Simulation summary

According to r2SCAN+rVV10, a free-standing 2D crystal of SnGeSb$_{4}$Te$_{8}$ (Cm) (1L) (remark: doubtful) has an ionization energy of 4.73 eV.

According to GGA-PBEsol, the neutral Co vacancy in PdCoTe$_{4}$ (P2/m) (supercell size: 24 atoms) has a density of states within about 0.4 eV of the Fermi level of 0.486 states/eV per atom.

At the r2SCAN+D3(BJ) level, P substituting for S (site 1 of 4) in W3MoS4Se4 (Pm) (1 in 8) shows a lattice constant a of 5.622 Å, a lattice constant b of 3.246 Å, a lattice constant c of 12.57 Å, a mean distance from the doped site to its 3 nearest neighbours of 2.404 Å and a change in volume per atom of -0.570 %.

At the GGA-PBEsol level, the neutral N vacancy (next to 2 Al and 4 Sc) in AlScN$_{2}$ (C2/m) (24-atom supercell, referenced to the pure elements) shows a formation energy of 3.77 eV.